Simulation summary

compound; symmetry; case; theory; remark; result
C54-TiSi2; -; complex formed by a Cr-for-Ti substitution and a vacant Ti site, in the energetically most favorable arrangement on its migration route; RPBE; "a rival form or path lies close; not checked against measurements"; "lowest principal value of the force dipole tensor (positive when it dilates the crystal) -12.3 eV; middle principal value of the elastic dipole tensor P_ij (positive = expands the crystal) -10.1 eV; elastic dipole tensor, max. principal value (> 0 for expansion) -7.0 eV"
monoclinic HfO2; #14; Ir interstitial, ground-state structure at each charge state q; r2SCAN; not checked against measurements; "minimum principal component of the elastic dipole tensor, charge state +1, Fermi level at the valence band maximum (positive for expansion) 6.8 eV; middle of the three eigenvalues of the elastic dipole P, charge state q = +1, Fermi level pinned at the VBM, P > 0 for expansion 12.6 eV; highest principal component of the elastic dipole tensor, P_max (charge state +1, Fermi level at the valence band maximum, positive for expansion of the host) 22.5 eV"
m-ZrO2; -; complex formed by a C-for-O substitution and a C-for-O substitution, ground-state structure at each charge state q; DD-r2SCAN; not checked against measurements; "minimum principal component of the elastic dipole tensor, charge state +2, Fermi level at the valence band maximum (positive for expansion) 1.2 eV; middle of the three eigenvalues of the elastic dipole P, charge state q = +2, Fermi level pinned at the VBM, P > 0 for expansion 2.3 eV; highest principal component of the elastic dipole tensor, P_max (charge state +2, Fermi level at the valence band maximum, positive for expansion of the host) 9.5 eV"
3C-SiC; -; complex formed by a C antisite on the Si site and a H interstitial, ground-state structure at each charge state q; HSE06; not checked against measurements; "minimum principal component of the elastic dipole tensor, charge state +1, Fermi level at the valence band maximum (positive for expansion) -13.7 eV; middle of the three eigenvalues of the elastic dipole P, charge state q = +1, Fermi level pinned at the VBM, P > 0 for expansion -13.7 eV; highest principal component of the elastic dipole tensor, P_max (charge state +1, Fermi level at the valence band maximum, positive for expansion of the host) 11.2 eV"
θ-Al2O3; C2/m; Ge on Al's site next to a vacancy of Al, in the lowest form on its migration path; HSE06; not checked against measurements; "minimum principal component of the elastic dipole tensor, charge state -2, Fermi level at the valence band maximum (positive for expansion) -11.1 eV; middle of the three eigenvalues of the elastic dipole P, charge state q = -2, Fermi level pinned at the VBM, P > 0 for expansion 8.1 eV; highest principal component of the elastic dipole tensor, P_max (charge state -2, Fermi level at the valence band maximum, positive for expansion of the host) 9.3 eV"
diamond cubic Si; -; complex formed by B at a substitutional site and interstitial Si, ground-state structure at each charge state q; DD-r2SCAN; -; "minimum principal component of the elastic dipole tensor, charge state -1, Fermi level at the valence band maximum (positive for expansion) -7.1 eV; middle of the three eigenvalues of the elastic dipole P, charge state q = -1, Fermi level pinned at the VBM, P > 0 for expansion -6.4 eV; highest principal component of the elastic dipole tensor, P_max (charge state -1, Fermi level at the valence band maximum, positive for expansion of the host) 15.5 eV"
wurtzite AlN; P63mc; Ge on N's site, in its lowest form at each charge; HSE06; not checked against measurements; "minimum principal component of the elastic dipole tensor, charge state +1, Fermi level at the valence band maximum (positive for expansion) 17.7 eV; middle of the three eigenvalues of the elastic dipole P, charge state q = +1, Fermi level pinned at the VBM, P > 0 for expansion 23.4 eV; highest principal component of the elastic dipole tensor, P_max (charge state +1, Fermi level at the valence band maximum, positive for expansion of the host) 26.2 eV"
beta-Si3N4; -; Ta-for-Si substitution, ground-state structure at each charge state q; r2SCAN; "the supercell may bias an open shell's anisotropy; not checked against measurements"; "lowest eigenvalue of the elastic dipole tensor in charge state 0 (positive for lattice expansion) 9.0 eV; middle principal value of the elastic dipole tensor P_ij at q = 0 (positive = expands the crystal) 18.7 eV; largest eigenvalue of the defect force-dipole tensor at charge 0 (positive when the defect expands the lattice) 23.1 eV"
InGaZnO4; P2/m; Li on Zn's site next to interstitial F, with its cations ordered, in its lowest form at each charge; HSE06; "the pair may not be bound; not checked against measurements"; "minimum principal component of the elastic dipole tensor, charge state -2, Fermi level at the valence band maximum (positive for expansion) -0.3 eV; middle of the three eigenvalues of the elastic dipole P, charge state q = -2, Fermi level pinned at the VBM, P > 0 for expansion 10.3 eV; highest principal component of the elastic dipole tensor, P_max (charge state -2, Fermi level at the valence band maximum, positive for expansion of the host) 14.8 eV"
cubic C; #227; complex formed by interstitial C and a H interstitial, ground-state structure at each charge state q; r2SCAN; -; "lowest eigenvalue of the elastic dipole tensor in charge state 0 (positive for lattice expansion) 22.0 eV; middle principal value of the elastic dipole tensor P_ij at q = 0 (positive = expands the crystal) 22.0 eV; largest eigenvalue of the defect force-dipole tensor at charge 0 (positive when the defect expands the lattice) 65.6 eV"
β-Ga2O3; #12; complex formed by a C-for-O substitution and a H interstitial, ground-state structure at each charge state q; DD-r2SCAN; not checked against measurements; "minimum principal component of the elastic dipole tensor, charge state -1, Fermi level at the valence band maximum (positive for expansion) 9.2 eV; middle of the three eigenvalues of the elastic dipole P, charge state q = -1, Fermi level pinned at the VBM, P > 0 for expansion 9.7 eV; highest principal component of the elastic dipole tensor, P_max (charge state -1, Fermi level at the valence band maximum, positive for expansion of the host) 11.5 eV"
zincite (ZnO); -; complex formed by a F-for-O substitution and a vacant Zn site, ground-state structure at each charge state q; HSE06; not checked against measurements; "minimum principal component of the elastic dipole tensor, charge state +1, Fermi level at the valence band maximum (positive for expansion) 6.4 eV; middle of the three eigenvalues of the elastic dipole P, charge state q = +1, Fermi level pinned at the VBM, P > 0 for expansion 8.3 eV; highest principal component of the elastic dipole tensor, P_max (charge state +1, Fermi level at the valence band maximum, positive for expansion of the host) 9.2 eV"
A-La2O3; -; complex formed by a Si-for-La substitution and a H interstitial, ground-state structure at each charge state q; DD-r2SCAN; not checked against measurements; "lowest eigenvalue of the elastic dipole tensor in charge state 0 (positive for lattice expansion) -9.7 eV; middle principal value of the elastic dipole tensor P_ij at q = 0 (positive = expands the crystal) -7.1 eV; largest eigenvalue of the defect force-dipole tensor at charge 0 (positive when the defect expands the lattice) 3.1 eV"
HfZrO4; Pc; Rh on Hf's site, an ordered alloy, in its lowest form at each charge; DD-r2SCAN; "the supercell may bias an open shell's anisotropy; not checked against measurements"; "lowest eigenvalue of the elastic dipole tensor in charge state 0 (positive for lattice expansion) -5.7 eV; middle principal value of the elastic dipole tensor P_ij at q = 0 (positive = expands the crystal) -2.1 eV; largest eigenvalue of the defect force-dipole tensor at charge 0 (positive when the defect expands the lattice) 4.2 eV"
wurtzite GaN; -; complex formed by an O-for-N substitution and a vacant N site, ground-state structure at each charge state q; HSE06; not checked against measurements; "minimum principal component of the elastic dipole tensor, charge state +1, Fermi level at the valence band maximum (positive for expansion) -4.5 eV; middle of the three eigenvalues of the elastic dipole P, charge state q = +1, Fermi level pinned at the VBM, P > 0 for expansion -3.4 eV; highest principal component of the elastic dipole tensor, P_max (charge state +1, Fermi level at the valence band maximum, positive for expansion of the host) 5.1 eV"
CuAu-I ordered In0.5Ga0.5As; -; Si-for-Ga substitution, ordered alloy, ground-state structure in each charge state; DD-r2SCAN; not checked against measurements; "minimum principal component of the elastic dipole tensor, charge state +1, Fermi level at the valence band maximum (positive for expansion) -2.3 eV; middle of the three eigenvalues of the elastic dipole P, charge state q = +1, Fermi level pinned at the VBM, P > 0 for expansion -0.1 eV; highest principal component of the elastic dipole tensor, P_max (charge state +1, Fermi level at the valence band maximum, positive for expansion of the host) -0.1 eV"